{"formula": "B1 TaC", "case": "diffusion of Ta-site Zr via Ta vacancies, path: the lowest for long-range travel", "xc": "DFT (r2SCAN)", "remark": "a rival form or path lies close; not checked against measurements", "activation volume for migration (positive when the barrier increases with pressure) [Å^3]": 8.2, "lowest slope of migration energy vs. tensile biaxial strain in the (001) plane among hop orientations [meV/%]": -471, "rate of change of the diffusion barrier with equibiaxial tensile strain in the (001) plane, highest value over orientations [meV/%]": -190, "smallest signed change in migration barrier per unit tensile strain over all orientations, uniaxial stress along [100] [meV/%]": -200, "(∂Em/∂ε)_max over orientations, uniaxial stress along [100], tension positive [meV/%]": 39}
{"formula": "amorphous Ga2O3", "case": "O atom (bonded to 3 Ga; 2.74 Å from the defect) at an O vacancy holding one H (charge -1; as H on metal; the missing O was bonded to 3 Ga; nearest metals Ga at 2.0 Å, Ga at 2.0 Å, Ga at 2.6 Å, Ga at 2.7 Å and Ga at 3.0 Å)", "xc": "DFT (r2SCAN)", "remark": "not checked against measurements; a learned potential made the glass; metals trap two of the electrons; without the cell's charged background, about 0.2 eV higher per unit of positive charge; with the core hole its sign may differ", "O 1s BE shift (initial state only) vs. mean O BE of the defect-free film [eV]": 0.36, "initial-state O 1s core-level binding energy shift relative to the same atom in the defect-free structure [eV]": -0.23}